ordered TiSi$_{0.5}$Ge$_{0.5}$ [C2/m], +2% biaxial strain in the (001) plane, other dimensions held | DFT-PBE | lowest zone-center optical phonon frequency (negative if imaginary) 23.99 1/cm
ordered In$_{0.25}$Ga$_{0.5}$Al$_{0.25}$Sb [Pmm2] | DFT-PBEsol | lowest zone-center optical phonon frequency (negative if imaginary) 35.89 1/cm
L10 VIr [P4/mmm], +1.5% biaxial strain in the (001) plane, other dimensions held | PET-OMat-S (machine-learned potential) | lowest zone-center optical phonon frequency (negative if imaginary) 144.4 1/cm
Cd3SSeTe [P3m1], -1.5% biaxial strain in the (0001) plane | DFT-PBEsol | lowest zone-center optical phonon frequency (negative if imaginary) 23.24 1/cm
Ga$_{5}$AlN$_{6}$ (gallium aluminum nitride) [P31m], +1.5% biaxial strain in the (0001) plane | DFT-r2SCAN | lowest zone-center optical phonon frequency (negative if imaginary) 152.8 1/cm | average high-frequency dielectric constant 5.260 | zero-frequency electronic refractive index (directional average) 2.293
ZrSn3S8 [R-3m], +1.5% biaxial strain in the (0001) plane, other dimensions held | DFT-r2SCAN | lowest zone-center optical phonon frequency (negative if imaginary) 24.07 1/cm
BaCdSn$_{2}$O$_{6}$ (barium cadmium tin oxide) [R3] | MACE-MPA-0 (machine-learned potential) | lowest zone-center optical phonon frequency (negative if imaginary) 98.37 1/cm
BaCaSn2O6 [P4/mmm] | DFT-PBE | lowest zone-center optical phonon frequency (negative if imaginary) -125.4 1/cm | average high-frequency dielectric constant 4.656 | zero-frequency electronic refractive index (directional average) 2.158
InB$_{3}$N$_{2}$As$_{2}$ [R3m] | PET-OMat-S (machine-learned potential) | lowest zone-center optical phonon frequency (negative if imaginary) -47.52 1/cm
LiCo$_{2}$Sn intermetallic [Fm$\bar{3}$m] | DFT-r2SCAN | lowest zone-center optical phonon frequency (negative if imaginary) 207.8 1/cm
ordered Hf$_{0.5}$Ti$_{0.5}$N [Pmmn], -3% biaxial strain in the (001) plane | DFT-PBE | lowest zone-center optical phonon frequency (negative if imaginary) 125.5 1/cm
cubic perovskite LaAlO$_{3}$, +1% biaxial strain in the (001) plane | revPBE+D3(BJ) | lowest zone-center optical phonon frequency (negative if imaginary) 164.3 1/cm
ordered Hf$_{0.25}$Zr$_{0.25}$Ti$_{0.5}$O$_{2}$ [P$\bar{4}$m2], -2.4% biaxial strain in the (110) plane, other dimensions held | DFT-PBEsol | lowest zone-center optical phonon frequency (negative if imaginary) -38.62 1/cm | average high-frequency dielectric constant 5.486 | zero-frequency electronic refractive index (directional average) 2.342
6H-ZnS [P63mc] | DFT-PBE | lowest zone-center optical phonon frequency (negative if imaginary) 41.97 1/cm | average high-frequency dielectric constant 5.927 | zero-frequency electronic refractive index (directional average) 2.435 | optical anisotropy Δn (n$_{e}$ − n$_{o}$) 0.008; vs experimental value: ZnS (phase not stated): electronic permittivity = 5, refractive index = 2.37 (single value); ZnS (wurtzite, P63mc): size of the birefringence = 0.004 (single crystal, at 1400 nm)
Rb$_{2}$AuCuO$_{2}$ (rubidium gold copper oxide) [C2/m], on the lattice of Cs2AuCuO2 | DFT-PBEsol | lowest zone-center optical phonon frequency (negative if imaginary) 32.70 1/cm
Sc$_{2}$CS [R3m], on the lattice of In2CS | PET-MAD-S 1.6 (machine-learned potential) | lowest zone-center optical phonon frequency (negative if imaginary) 82.38 1/cm
YAl$_{2}$N$_{3}$ (yttrium aluminum nitride) [Immm] | PET-OMAD-S (machine-learned potential) | lowest zone-center optical phonon frequency (negative if imaginary) -217.7 1/cm
ordered Ge$_{0.375}$Si$_{0.625}$ [Cmm2], +0.8% uniaxial strain along [010] | DFT-r2SCAN | lowest zone-center optical phonon frequency (negative if imaginary) 99.39 1/cm
YInGa$_{2}$N$_{4}$ (yttrium indium gallium nitride) [Cm] | PET-OMAD-S (machine-learned potential) | lowest zone-center optical phonon frequency (negative if imaginary) -243.3 1/cm
ordered Mg$_{0.25}$Cd$_{0.5}$Zn$_{0.25}$S [P3m1] | MACE-MPA-0+D3(BJ) (machine-learned potential) | lowest zone-center optical phonon frequency (negative if imaginary) 27.56 1/cm
cuprite-type Ag$_{2}$O [Pn$\bar{3}$m] | DFT-r2SCAN | lowest zone-center optical phonon frequency (negative if imaginary) 45.00 1/cm
ordered Sr$_{0.5}$Ca$_{0.5}$ZrO$_{3}$ [Cmmm] | MACE-MPA-0 (machine-learned potential) | lowest zone-center optical phonon frequency (negative if imaginary) -115.8 1/cm
SnAl$_{7}$ intermetallic [P4/mmm] | DFT-PBEsol | lowest zone-center optical phonon frequency (negative if imaginary) 82.79 1/cm
ordered Ge$_{0.5}$Si$_{2.5}$N$_{4}$ [Pm], +3% uniaxial strain along [010], other dimensions held | DFT-PBE | lowest zone-center optical phonon frequency (negative if imaginary) 151.2 1/cm
zinc-blende CdTe, +4.5% shear strain between [110] and [001] | DFT (LDA) | lowest zone-center optical phonon frequency (negative if imaginary) 149.8 1/cm
PbSnO$_{2}$ (lead tin oxide) [P4/nmm], +0.8% biaxial strain in the (001) plane | PBE+D3(BJ) | lowest zone-center optical phonon frequency (negative if imaginary) 37.32 1/cm
orthorhombic MoNa2O6Ti [Pmm2] | PET-OMat-S (machine-learned potential) | lowest zone-center optical phonon frequency (negative if imaginary) -155.0 1/cm
monoclinic NaOH [P21/m], +3% uniaxial strain along [010], other dimensions held | PET-OMAD-S (machine-learned potential) | lowest zone-center optical phonon frequency (negative if imaginary) 49.06 1/cm
AlB2-type TiB$_{2}$ [P6/mmm], -1% biaxial strain in the (11-20) plane | DFT-PBEsol | lowest zone-center optical phonon frequency (negative if imaginary) 531.9 1/cm
hcp Cd, at 4 GPa | DFT-PBEsol | lowest zone-center optical phonon frequency (negative if imaginary) 48.50 1/cm
ordered Sr$_{0.5}$Ca$_{0.5}$Sb$_{2}$O$_{6}$ [P$\bar{3}$1m] | MACE-MPA-0 (machine-learned potential) | lowest zone-center optical phonon frequency (negative if imaginary) 60.84 1/cm
ordered Hf$_{0.5}$Zr$_{0.5}$N [P4/mmm], at 9 GPa | DFT-PBE | lowest zone-center optical phonon frequency (negative if imaginary) 181.1 1/cm